Calculated properties

| Formula | System | Functional | Remark | Result |
|---|---|---|---|---|
| Pca2₁ HfO2 with 6.25% Gd on cation sites, compensated by vacancies on 1.56% of O sites | Hf30Gd2O63 SQS (one configuration), (111) film, in-plane strain +2% biaxial, single domain, long axis labelled 1, polarization axis labelled 3 with its sense taken from the fluorite parent | DFT (LDA) | not checked against measurements | d33,f (clamped film, out-of-plane) 0.40 pm/V |
| HfO2 in the polar orthorhombic Pca2_1 structure with La replacing 12.5% and Ge replacing 6.25% of the cations, charge-balanced by vacancies on 3.12% of the O sites | stress-free, one Hf26La4Ge2O62 SQS, monodomain, 1 = long axis, 3 = polarization direction with fluorite as the nonpolar reference | DFT-HSE06 | not checked against measurements; the polar phase is strongly distorted | effective thin-film piezoelectric constant d33,f, clamped in plane, along c -5.35 pm/V |
| polar orthorhombic (Pca21) HfO2 with Ca on 3.12% of the cation sites and compensating vacancies on 1.56% of the O sites | (111) film at -2% biaxial strain, one quasi-random Hf31CaO63 cell, single domain, axis 1 the long one and 3 along the polarization as counted from fluorite | DFT-PBEsol | not checked against measurements | d33,f (clamped film, out-of-plane) -3.10 pm/V |
| wurtzite GaN with Mg on 16.7% of the cation sites and Ti on 16.7% of the cation sites | (0001) film at 0% biaxial strain, one quasi-random Ga32Mg8Ti8N48 cell, single domain | DFT-PBEsol | the same calculation in r2SCAN+rVV10 missed its lab check | d33,f (clamped film, out-of-plane) 4.17 pm/V |
| wurtzite GaN alloyed with Gd at 33.3% of the cation sites | (0001) thin film under -1% biaxial strain, one quasirandom Ga32Gd16N48 supercell, monodomain state | DFT-PBEsol | the same calculation in r2SCAN+rVV10 missed its lab check | d33,f (clamped film, out-of-plane) 5.98 pm/V |
| Al-doped ferroelectric orthorhombic HfO2 (Pca2_1, 12.5% of cation sites) with charge-compensating vacancies on 3.12% of the O sites and the dopants successively filling adjacent cation planes perpendicular to the a axis | σ = 0, Hf28Al4O62 simulation cell, monodomain, direction 1 = longest axis, direction 3 = +P defined from the fluorite structure | r²SCAN+rVV10 | not checked against measurements | effective thin-film piezoelectric constant d33,f, clamped in plane, along c -5.93 pm/V |
| wurtzite GaN with Zn on 16.7% of the cation sites and Ti on 16.7% of the cation sites | (0001) film at -2% biaxial strain, one quasi-random Ga32Zn8Ti8N48 cell, single domain | DFT (LDA) | the same calculation in r2SCAN+rVV10 missed its lab check | d33,f (clamped film, out-of-plane) 1.75 pm/V |
| polar orthorhombic (Pca21) ZrO2 with Gd on 6.25% of the cation sites and compensating vacancies on 1.56% of the O sites | (111) film at -2% biaxial strain, one quasi-random Zr30Gd2O63 cell, single domain, axis 1 the long one and 3 along the polarization as counted from fluorite | DFT-r2SCAN | not checked against measurements; the polar phase is strongly distorted | d33,f (clamped film, out-of-plane) -0.12 pm/V |
| HfO2, polar orthorhombic phase (Pca21) | single-domain (101) epitaxial film at -2% in-plane biaxial strain, 1 ∥ long axis, 3 ∥ polarization defined relative to the fluorite phase | DFT-PBEsol | not checked against measurements | d33,f (clamped film, out-of-plane) -4.99 pm/V |
| Pca2₁ HfO2 with 6.25% La on cation sites, compensated by vacancies on 1.56% of O sites | Hf30La2O63 SQS (one configuration), (001) film, in-plane strain +1% biaxial, single domain, long axis labelled 1, polarization axis labelled 3 with its sense taken from the fluorite parent | DFT-r2SCAN | not checked against measurements | d33,f (clamped film, out-of-plane) -4.82 pm/V |
| wurtzite Al0.75Sc0.25N:Hf with 6.25% cation-site substitution and 2.08% of cation sites vacant for charge compensation | (0001) thin film under -1% biaxial strain, one quasirandom Al32Sc12Hf3N48 supercell, monodomain state | DFT-r2SCAN | the same calculation in r2SCAN+rVV10 missed its lab check | d33,f (clamped film, out-of-plane) 10.59 pm/V |
| wurtzite GaN alloyed with B at 4.17% of the cation sites | (0001) thin film under -3% biaxial strain, one quasirandom Ga46B2N48 supercell, monodomain state | DFT-PBEsol | the same calculation in r2SCAN+rVV10 missed its lab check | d33,f (clamped film, out-of-plane) 0.85 pm/V |
| wurtzite AlN with 8.33% Zn and 8.33% Si on the cation sublattice | (0001) thin film under +1% biaxial strain, one quasirandom Al40Zn4Si4N48 supercell, monodomain state | r²SCAN+rVV10 | this method missed its lab check | d33,f (clamped film, out-of-plane) 4.49 pm/V |
| wurtzite AlN alloyed with Gd at 8.33% of the cation sites | (0001) thin film under +1% biaxial strain, one quasirandom Al44Gd4N48 supercell, monodomain state | r²SCAN+rVV10 | this method missed its lab check | d33,f (clamped film, out-of-plane) 5.81 pm/V |
| wurtzite AlN alloyed with Sc at 50% of the cation sites | (0001) thin film under +1% biaxial strain, one quasirandom Al24Sc24N48 supercell, monodomain state | r²SCAN+rVV10 | not checked against measurements | d33,f (clamped film, out-of-plane) 38.12 pm/V |
| Pca2₁ ZrO2 with 18.8% Sb on cation sites, compensated by vacancies on 4.69% of O sites | stress-free, one Zr26Sb6O61 SQS, monodomain, 1 = long axis, 3 = polarization direction with fluorite as the nonpolar reference | DFT-PBEsol | not checked against measurements | effective thin-film piezoelectric constant d33,f, clamped in plane, along c -3.48 pm/V |
| Ce-doped polar orthorhombic Hf0.5Zr0.5O2 (Pca2₁) with Ce on 12.5% of cation sites | Hf14Zr14Ce4O64 SQS (one configuration), (111) film, in-plane strain 0% biaxial, single domain, long axis labelled 1, polarization axis labelled 3 with its sense taken from the fluorite parent | DFT-r2SCAN | not checked against measurements | d33,f (clamped film, out-of-plane) -2.86 pm/V |
| wurtzite GaN alloyed with La at 33.3% of the cation sites | (0001) thin film under -3% biaxial strain, one quasirandom Ga32La16N48 supercell, monodomain state | DFT-r2SCAN | the same calculation in r2SCAN+rVV10 missed its lab check; functionals disagree widely | d33,f (clamped film, out-of-plane) -1.97 pm/V |
| wurtzite AlN alloyed with Lu at 8.33% of the cation sites | (0001) thin film under 0% biaxial strain, one quasirandom Al44Lu4N48 supercell, monodomain state | r²SCAN+rVV10 | this method missed its lab check | d33,f (clamped film, out-of-plane) 5.17 pm/V |
| Pca2₁ HfO2 with 3.12% Mg on cation sites, compensated by vacancies on 1.56% of O sites | Hf31MgO63 SQS (one configuration), (111) film, in-plane strain -2% biaxial, single domain, long axis labelled 1, polarization axis labelled 3 with its sense taken from the fluorite parent | r²SCAN+rVV10 | not checked against measurements | d33,f (clamped film, out-of-plane) -2.55 pm/V |
| wurtzite AlN with Mg on 8.33% of the cation sites and Zr on 8.33% of the cation sites | (0001) film at -1% biaxial strain, one quasi-random Al40Mg4Zr4N48 cell, single domain | DFT-PBEsol | the same calculation in r2SCAN+rVV10 missed its lab check | d33,f (clamped film, out-of-plane) 5.83 pm/V |
| AlN (wurtzite, P6_3mc) | ε_biax = +2%, (0001) film, single ferroelectric domain | DFT (LDA) | not checked against measurements | d33,f (clamped film, out-of-plane) 6.71 pm/V |
| Pca2₁ Hf0.5Zr0.5O2 with 3.12% Ba on cation sites, compensated by vacancies on 1.56% of O sites | Zr16Hf15BaO63 SQS (one configuration), (001) film, in-plane strain -2% biaxial, single domain, long axis labelled 1, polarization axis labelled 3 with its sense taken from the fluorite parent | DFT (LDA) | not checked against measurements; functionals disagree widely | d33,f (clamped film, out-of-plane) -3.14 pm/V |
| Ti-doped polar orthorhombic ZrO2 (Pca2₁) with Ti on 6.25% of cation sites | Zr30Ti2O64 SQS (one configuration), (111) film, in-plane strain -2% biaxial, single domain, long axis labelled 1, polarization axis labelled 3 with its sense taken from the fluorite parent | DFT (LDA) | not checked against measurements | d33,f (clamped film, out-of-plane) -2.54 pm/V |